Calculated properties

monoclinic HfO2(001) between Ti3AlC(001) electrodes, O atom (bonded to 3 Hf at 2.01 to 2.12 Å; 2.9 Å from the defect's centre; 3.4 Å into the monoclinic HfO2(001) from the electrode's outer plane) at N on O's site (1.7 Å into the monoclinic HfO2(001) from the electrode's outer plane) in a stack / PBEsol ΔSCF on r²SCAN geometries (remark: atoms' shifts narrowly missed their lab check; one small model of the interface; atoms move off their sites; the stack's own moments are left out; the oxide's binding energies are probably too high) / O 1s XPS peak position in binding energy (E_F = 0, calibrated to one measured peak): 531.24 eV
a-InGaZnO₄ model prepared by cooling at 3 K/ps, O atom (bonded to 1 In, 1 Ga and 2 Zn; 3.15 Å from the defect) at an O vacancy holding one H (charge -1; as H on metal; the missing O was bonded to 2 Ga and 2 Zn; nearest metals Ga at 1.6 Å, Zn at 1.7 Å, Zn at 2.0 Å, Ga at 2.5 Å and Zn at 3.4 Å) / DFT-r2SCAN (remark: such values missed their lab check; a learned potential made the glass; it may ionize in a larger cell; metals trap two of the electrons, and in HSE06 such forms are almost never as stable as charge +1) / ¹⁷O quadrupole coupling C_Q (eQV_zz/h): -2.83 MHz / asymmetry η_Q of the quadrupole coupling tensor: 0.51